Calculated properties

ωB97X-D3(BJ) predicts that the gas-phase oxidative addition Ru(acac)2(CO) + N2H4 → Ru(acac)2(NH2)2(CO) (acac: acetylacetonate) (remark: a species has a lower, rearranged form) has a product N-N distance (bond broken in the reaction) of 2.96 Å, a Mayer bond index of the former N–N bond in the product of 0.15, a r(Ru–N) of the shorter newly formed bond in the product of 1.83 Å, a Mayer bond order, Ru–N (shorter new bond, product) of 1.38, an interatomic distance of the longer new Ru-N bond in the product of 1.87 Å and a Mayer bond order of the longer newly formed Ru-N bond in the product of 1.21.